Formula, Symmetry, Case, Method, Remark, Result
AbC AbC → AbC BcA sliding path of parallel bilayer GeI2, -, "sites lettered from the bottom, anions in capitals", optB86b-vdW, not checked against measurements; sensitive to the choice of valence shells, E_b (AbC AbC) 16.51 meV Å⁻²; sliding barrier out of AbC AbC stacking 18.91 meV per unit cell; interlayer sliding barrier per area (AbC AbC start) 1.229 meV Å⁻²; E_b for sliding from AbC BcA stacking 14.39 meV per unit cell; maximum interlayer shear stress for sliding out of AbC AbC stacking 250 MPa
"hydroxylated monoclinic ZrO2(-111), with 4.5 bridging OH per nm²", -, "C atom (bonded to 3 H and Ga; C-Ga 1.98 Å) of intact adsorbed GaMe3, coverage 0.75 per nm²", HSE06 ΔSCF on r2SCAN+rVV10 geometries, "its lab check passed, but had no case like this; a bond of the surface opens", BE(C 1s) relative to E_vac of the surface prior to adsorption (single-line experimental calibration) 287.87 eV
α-cristobalite SiO2(101) slab with 4.9 single Si–OH groups per square nanometer of surface, -, "reaction O-Zr(C5H5)(NMe2)(OH)* + H2O → O-Zr(C5H5)(OH)2* + HNMe2 (co-reactant's ligand exchange; following O-H* + ZrCp(NMe2)3 → O-Zr(C5H5)(NMe2)2* + HNMe2 and then O-Zr(C5H5)(NMe2)2* + H2O → O-Zr(C5H5)(NMe2)(OH)* + HNMe2; the grafted Zr is bonded to one O of the surface), 1.63 nm² cell", RPBE//r2SCAN+rVV10, r2SCAN+rVV10 missed its lab check on barriers, "activation barrier, largest rise from a minimum to a saddle 0.51 eV; ΔE_TS (vs. separated reactants) 0.27 eV; reverse activation energy (largest rise from a minimum to a saddle point) 0.97 eV; overall barrier E_b (biggest climb from any state to a downstream state, up to and including desorption) 0.51 eV"
hydroxylated m-HfO2(-111) with 2.3 terminal and 2.3 bridging OH groups per nm², -, "reaction O-H* + HfCl4 → O-HfCl3* + HCl (first ligand exchange), 1.31 nm² cell", rev-vdW-DF2//r2SCAN+rVV10, r2SCAN+rVV10 missed its lab check on barriers, "max(E_j − E_i) over all states i and later states j of the reaction path, including the desorbed state 1.06 eV"
orthorhombic nickel monosilicide, Pnma, "C atoms dispersed at random in the lattice interstices, 3.1 per 100 lattice sites, begun on the site that a learned potential chose", LDA on PBEsol geometries, the interstitials may not be on their most stable site; many defects may have changed form on relaxing, "energy difference per interstitial, starting on the DFT-searched site instead of the original site -0.14 eV"
SiCl4 adsorbed on the Ni(111) surface, -, -, rev-vdW-DF2, -, adsorption-induced change in zero-point energy 0.01 eV; net QTAIM charge on the adsorbate -0.03 e; Δφ on adsorption at 0.85 nm² per adsorbate -0.43 eV; highest-frequency harmonic mode of the adsorbate 595 cm^-1
Al(C2H5)2F adsorbed on Al-terminated D023-ZrAl3(110), -, -, rev-vdW-DF2, "some starts fell apart, so it may be short-lived", d_Al–F of the adsorbed species 1.88 Å
wurtzite gallium nitride, P63mc, "Al–Mn complex (Al_Ga–Mn_Ga), charge -1, spin 5/2, about C1 symmetry, nucleus: Al with 4 N at 1.85 to 1.91 Å, part of the defect, 3.18 Å from the atom with the most spin", r2SCAN on HSE06 geometries, the isotropic part lacks core polarization, isotropic component of the aluminum-27 hyperfine interaction 2.83 MHz; ²⁷Al dipolar hyperfine coupling b (A_∥ = a_iso + 2b) 0.55 MHz